compound & symmetry & case & method & result \\
\hline
Ga2NiNaGe & No. 107 & - & r²SCAN & net spin moment 0.0 μB per atom \\
AlCoO3 & No. 155 & - & r2SCAN, under hydrostatic pressure & bulk modulus K under hydrostatic loading 267 GPa \\
WTaSi4 (11-21) surface & No. 181 & - & r²SCAN & specific surface energy 2.1 J m-2 \\
Zn4Cd3Cu2GeS10 & No. 25 & - & r2SCAN+rVV10 & mean atomic volume 20 Å³/atom \\
Na2SiB3 & R-3m & - & r2SCAN+rVV10 & volumetric mass density 2.03 g/cm3; energy above the lowest-energy combination of other phases 43 meV atom⁻¹; cohesive energy E_c 4.41 eV atom⁻¹ \\
Sn2K2O3 (20-1) surface & No. 12 & - & r²SCAN & specific surface energy 0.2 J m-2 \\
MgSi2C2 & R-3m & - & r²SCAN & net spin moment 0.0 μB per atom \\
CsBa2SrCN5F4 & No. 67 & - & r2SCAN+rVV10 & incompressibility 48 GPa \\
Ni5Ge3 & R-3m & (0001) surface, no spin & r²SCAN & E_vac − E_F 4.8 eV \\
Hg2AuPt & No. 139 & - & r²SCAN & G 11 GPa; E 31 GPa \\
Al3GaTe5 & No. 155 & - & r2SCAN+rVV10 & volumetric mass density 4.71 g/cm3; energy above the lowest-energy combination of other phases 33 meV atom⁻¹; cohesive energy E_c 3.42 eV atom⁻¹ \\
WScC2 & No. 194 & - & r²SCAN & incompressibility 269 GPa \\
AlBe2CuS4 & No. 31 & - & r²SCAN & volumetric mass density 3.00 g/cm3; energy above the lowest-energy combination of other phases 27 meV atom⁻¹; cohesive energy E_c 4.43 eV atom⁻¹ \\
Ta19C20 & No. 87 & - & r²SCAN & net spin moment 0.0 μB per atom \\
CuKTe & No. 198 & - & PBEsol & E_form -0.5 eV atom⁻¹ \\
Ga6Ba7C36 & No. 189 & - & r²SCAN & net spin moment 0.0 μB per atom \\